First-principles data

With DFT (r2SCAN), we obtain for MgSc16Ge7Se32(100) surface in P-43m a surface energy γ of 0.36 J/m^2.
Calculations on tetragonal Ru2Si3 with r2SCAN+rVV10 yield a magnetic moment of 0.00 μ_B/atom.